First-principles data

HSE06-D3(BJ)//r2SCAN+rVV10 predicts that the etch step (*O)SiF3 + HF(g) + H2O(g) → *OH + H2O(g) + SiF4(g) (HF breaking the last Si-O back bond, with H2O as the proton's relay) on (101)-oriented α-cristobalite SiO2 with 4.9 single surface silanol groups per square nanometer (in-plane cell area of 1.63 nm²) (remark: r2SCAN+rVV10 missed its lab check on barriers; a barrierless path may exist; a higher saddle may lie on the way; the saddle covers only a later part of the step; the saddle covers only part of the step) has a forward barrier from the adsorbed state of 0.66 eV, an E_TS (relative to separated reactants) of -0.65 eV, a reverse activation barrier with respect to the adsorbed final state of 0.36 eV and a ΔE_overall (maximum of later-state minus earlier-state energy, incl. desorption) of 1.40 eV.